r2SCAN+rVV10//rev-vdW-DF2 gives bond cleavage in CH$_3$CH$_2$OH* yielding CH$_3$CH$_2$O* and H* on the (110) facet of Mo after preadsorption of 2.3 C5H4Et per nm² (1.75 nm² cell) (remark: not checked against measurements) a ΔE of reaction with adsorbates at infinite separation of -1.93 eV.